Computed values

Within PBEsol with a finer k-mesh on r2SCAN+rVV10 geometries, a shorted capacitor of polar (Pca21) ZrO2 (001) between W(110) electrodes (8 cation planes thick, bcc W strained to fit the film, abrupt single-domain model, polarization counted from cubic fluorite, with 1/2 O added for each outermost cation at its top interface) (remark: not checked against measurements) is found to have a [E(P↑) − E(P↓)]/A of -0.05 J/m2.
a shorted capacitor of polar (Pca21) ZrO2 (001) between Ti-ended TiN(111) electrodes (8 cation planes thick, rock-salt TiN strained to fit the film, abrupt single-domain model, polarization counted from cubic fluorite, with 1/2 O removed and 1/2 N added for each outermost cation at its top interface) was studied in spin-polarized r2SCAN+rVV10 on geometries relaxed without spin (remark: not checked against measurements), where its [E(P↑) − E(P↓)]/A equals -0.20 J/m2.